Computed values

monoclinic gold americium bromide AuAmBr6 in C2/m, monoclinic | r²SCAN+rVV10 shifted to the HSE06 gap | calculated absorption onset relative to the band gap: 0.05 eV | threshold energy for direct absorption of 10 per micrometer: 1.36 eV | ideal solar cell efficiency for a 0.5 μm thick absorber with direct absorption only: 31.3 %
Li3Mn2CrO6 in C2/m | r²SCAN+U shifted to the HSE06 gap | calculated absorption onset relative to the band gap: 0.26 eV | threshold energy for direct absorption of 10 per micrometer: 4.66 eV | direct absorption coefficient at 589 nm: 0.00 per μm | ideal solar cell efficiency for a 0.5 μm thick absorber with direct absorption only: 7.9 %
monoclinic chromium uranium fluoride CrUF6 in C2/m, monoclinic | r²SCAN+U shifted to the HSE06 gap | calculated absorption onset relative to the band gap: 0.00 eV | threshold energy for direct absorption of 10 per micrometer: 2.40 eV | direct absorption coefficient at 589 nm: 0.00 per μm | ideal solar cell efficiency for a 0.5 μm thick absorber with direct absorption only: 13.1 %
monoclinic potassium strontium actinium telluride KSr2AcTe4 in P2/m, monoclinic | r²SCAN+rVV10 shifted to the HSE06 gap | calculated absorption onset relative to the band gap: 0.97 eV | threshold energy for direct absorption of 10 per micrometer: 2.96 eV | direct absorption coefficient at 589 nm: 0.040 per μm | ideal solar cell efficiency for a 0.5 μm thick absorber with direct absorption only: 5.6 %